DFT results

1. Mo(110)/a-SiO2/Mo(110) stack with 1.8 extra O atoms per nm², Mo atom (bonded to 1 C at 2.20 Å, 1 Si at 2.58 Å and 8 Mo at 2.58 to 3.19 Å; bonded to the added C; in the electrode's outer plane) at C on O's site (1.4 Å outside the electrode's outer plane) in a stack: PBEsol ΔSCF on r²SCAN geometries (remark: atoms' shifts narrowly missed their lab check; one small model of the interface; the stack has a lower, rebuilt form) core-level Mo 3d binding-energy shift (relative to the same atom without the defect) -0.25 eV, initial-state part of the Mo 3d shift (relative to the same atom without the defect) -0.30 eV, final-state (screening) part of the Mo 3d shift (relative to the same atom without the defect) 0.05 eV
2. amorphous Ga-Zn mixed oxide with a molar Ga-to-Zn ratio of 5:1, metal with a share of the trapped electrons at an O vacancy (charge 0): LAK on r²SCAN geometries (remark: such values missed their lab check; a learned potential made the glass; some sites include a lasting rearrangement of the glass) size of the quadrupole coupling C_Q of ⁷¹Ga (mean over 60 sites where that is Ga) 23.5 MHz, size of the quadrupole coupling C_Q of ⁷¹Ga (lowest of 60 sites where that is Ga) 11.0 MHz, size of the quadrupole coupling C_Q of ⁷¹Ga (highest of 60 sites where that is Ga) 38.1 MHz, scatter (1σ) of the size of the quadrupole coupling C_Q of ⁷¹Ga (over 60 sites where that is Ga) 6.2 MHz, size of the quadrupole coupling C_Q of ⁷¹Ga (mean over the 50 sites where it's bonded to 3 O) 24.2 MHz, size of the quadrupole coupling C_Q of ⁷¹Ga (mean over the 10 sites where it's bonded to 4 O) 20.3 MHz
3. H-passivated Ge(110), one H per top Ge, with 26.5 nm⁻² O added by adsorption, surface unit cell of 1.36 nm²: HSE06//r²SCAN+rVV10 (remark: a rebuilt layer, which a real surface needn't reach; r2SCAN+rVV10 missed its lab check on level shifts) highest occupied level of the slab's upper half (relative to vacuum) -6.69 eV, lowest unoccupied level of the slab's upper half (relative to vacuum) -4.63 eV
4. interstitial H in amorphous In-Ga oxide (In:Ga = 3:1), 180-atom sample no. 5, Fermi level at the conduction band minimum, against ½H2: HSE06 (remark: a learned potential made the glass; the activation energy is too high, to judge by measurements) lowest formation energy plus long-range migration barrier (charge +1) 0.17 eV